Computed values

SevenNet-0 (machine-learned potential) run on NbSi5C6 in P3m1, No. 156 finished: lowest optical phonon at the zone centre (negative if imaginary) = 80.68 cm⁻¹